Computed values

## h-boron nitride, complex of a substitutional beryllium impurity at the boron site and a substitutional beryllium impurity at the boron site, at the measured lattice, charge -1, spin 1/2, about C2 symmetry, nucleus: B with 3 N at 1.41 to 1.44 Å, 1.41 Å from the atom with the most spin
r2SCAN on HSE06 geometries results
remark: in a test radical the isotropic part was over 25% off the all-electron value
isotropic ¹¹B hyperfine coupling a: -27.0 MHz
axial ¹¹B hyperfine coupling b (A∥ = a + 2b): 3.10 MHz